r2SCAN gives Mo on Ti's site in TiSi2 (Fddd) (with a the shortest axis and c the longest) (remark: not checked against measurements) a formation energy relative to that of Mo's most stable site (extreme Ti-rich limit, where a native defect costs no energy) of 0.00 eV, a formation energy relative to that of Mo's most stable site (extreme Si-rich limit, where a native defect costs no energy) of 0.00 eV and a formation energy relative to that of Mo's most stable site (chemical potentials midway between their two extremes) of 0.00 eV.